Calculated properties

optB88-vdW//r2SCAN+rVV10 predicts that the reaction O-H* + Si2H6 → O-SiH3* + SiH4 on non-crystalline HfO2 with 6.7 surface OH groups per square nanometer (1.19 nm² cell) (remark: r2SCAN+rVV10 missed its lab check on barriers; one patch of a glass that a learned potential made) has a reaction barrier from the adsorbed state of 1.06 eV and a transition-state energy relative to the separated reactants of 0.38 eV. transition-state theory on r2SCAN+rVV10 gives the reaction [C5H8N]* + Ru(tmm)(CO)3 → [C5H8N]Ru(tmm)(CO)2* + CO (Ru(tmm)(CO)3 = tricarbonyl(trimethylenemethane)ruthenium) at a full inhibitor layer of pentanenitrile (bound by BuCN → C5H8N* + ½ H2; 2.8 per nm²), less one molecule per cell, on clean (100) surface of TiN (1.78 nm² cell, gas at 10 Pa) (remark: not checked against measurements; a higher saddle may lie on the way; an unconfirmed saddle; with estimated vibrations) an activation energy for reaction out of the adsorbed state from the Arrhenius equation at 250 °C of 2.45 eV, a log10 of the frequency factor for reaction of the adsorbed molecule in s⁻¹ at 250 °C of 13.1, a log10 k_fwd (k_fwd in s⁻¹, adsorbed reactant) at 250 °C of -10.6, a log10 of the rate constant of the reverse reaction in s⁻¹ at 250 °C of 9.1 and a log10 of the fraction of impinging molecules that react at 250 °C of -16.8. r2SCAN+rVV10 gives the reaction C6H13F3NSi* → C3H4F3* + C3H9NSi* at a full inhibitor layer of (dimethylamino)dimethyl(3,3,3-trifluoropropyl)silane (bound by SiMe2(C2H4CF3)(NMe2) → SiC6H13NF3* + CH3*; 1.3 per nm²) on bare tungsten(110) (1.48 nm² cell) (remark: this method missed its lab check on layers' densities and losses) an activation energy (E_act) of 0.72 eV. transition-state theory on r2SCAN+rVV10 predicts that the reaction N-H* + MoOCl4 → N-MoOCl3* + HCl on α-cristobalite SiO2(101) surface with 4.9 NH2 groups per nm² (1.63 nm² cell, gas at 10 Pa) (remark: not checked against measurements; the adsorbed by-product has given its proton to another atom; the slab has a lower form; the surface is metastable, as it has a lower form) has a −k_B d ln k_des/d(1/T) of the gaseous product at 250 °C of 0.88 eV, a log10(A_des / s⁻¹) for the gaseous product at 250 °C of 16.5 and a log10 k_des (k_des in s⁻¹) for the gaseous product at 250 °C of 8.1. transition-state theory on optB88-vdW//r2SCAN+rVV10 predicts that the reaction [C4H9S]* + TiBr4 → Br* + [C4H9S]TiBr3 at a full inhibitor layer of butanethiol (bound by BuSH → C4H9S* + ½ H2; 5.7 per nm²) on bare ruthenium(0001) (1.57 nm² cell, gas at 10 Pa) (remark: not checked against measurements; from a constrained structure, not a true saddle; the top may be a constrained point on the way into the layer; with estimated vibrations) has a lg(r_net / s⁻¹) per site, competing pathways excluded, T = 250 °C of -23.4, a lg(r_net / s⁻¹) per site, competing pathways excluded, T = 400 °C of -18.3 and a lg(r_net / s⁻¹) per site, competing pathways excluded, T = 550 °C of -14.9.